DFT results

L12 Ni3Si, platinum atom occupying a silicon lattice site, site fraction 1/8; HSE06 hybrid DFT; near-Fermi-level density of states (DOS, window half-width ≈ 0.4 eV) 0.578 states/eV per atom
Ti4Ir3 [P63/m, hexagonal], neutral iridium-on-titanium antisite defect (next to 5 Ir and 7 Ti), cell size N_atoms = 28; DFT (PBEsol); near-Fermi-level density of states (DOS, window half-width ≈ 0.4 eV) 0.695 states/eV per atom
Ir4Cu [I4/m, tetragonal], silver atom occupying an iridium lattice site, x_Ag = 25%; r²SCAN+rVV10; near-Fermi-level density of states (DOS, window half-width ≈ 0.4 eV) 0.939 states/eV per atom
WAl12 [Im-3], Be substituting for Al, 8.33% Be; r2SCAN meta-GGA; near-Fermi-level density of states (DOS, window half-width ≈ 0.4 eV) 0.392 states/eV per atom